First-principles data

tetragonal AgTcO2F4 [P-421m], gap: HSE06, wavelength: 589, thickness: 500 / an independent-particle absorption spectrum (r2SCAN, shifted to HSE06's gap) / theoretical optical absorption edge minus bandgap: 0.42 eV / real refractive index (589 nm): 2.13 / optical birefringence at 589 nm: 0.034
orthorhombic HgIBr (mercury(II) bromide iodide) [Cmc21] / HSE06+D3 / formation energy from the elements: -0.4 eV/atom